DFT results

RS-DDH predicts that tetragonal aluminum phosphide (P42/mnm) (biaxial ε∥ = -3%, (100) plane) has a calculated smallest direct gap of 2.984 eV. In experiments on unstrained AlP (zincblende, F-43m), the smallest direct gap is 3.63 eV (at zone centre, extrapolated to 0 K).
r2SCAN predicts that tetragonal Ta3Tl (P4/mmm) (under 1.5 GPa) has a change in volume of -0.872 %.